Simulation summary

Crystal  Space group  System  Theory  Remark  Result  experimental value
Li2NaO12Ru6(11-20)  P-6  terminated by NaLi (out of NaLi2), with O beneath  DFT-r2SCAN  -  work function 3.84 eV  -
B20 chromium monosilicide(111)  -  Cr-terminated, with 3 Si beneath  DFT-r2SCAN  -  work function 4.08 eV  CrSi (P213): work function 3.47 eV (298 K)
As2BaGe2  P42mc  -  r2SCAN+rVV10  -  computed band gap 0.39 eV  -
GeO2 (germanium oxide)  -  interstitial Al (Al_i) diffusion, α-quartz, q=+3  DFT-r2SCAN  this method missed its lab check  migration barrier (along [0 0 1]) 0.40 eV  -